First-principles data

We ran DFT-PBEsol on Zr3Ge3N8 (R3) and found that its volume per atom is 12.5 Å³/atom.
We ran DFT-r2SCAN on Sc5AlN6 (C2/m) and found that its calculated energy gap is 0.61 eV.
When C (carbon) (Fd-3m) is calculated with DFT-HSE06, the calculated Eg^dir is 7.031 eV. As measured, C (Fd-3m) has a smallest direct gap of 7.2 eV (diamond, 298 K).
When ordered GaSe0.5S0.5 (P6_3mc) ((0001) biaxial strain, ε = -0.5%) is calculated with GW (G0W0@PBE), the calculated Eg^dir is 2.413 eV.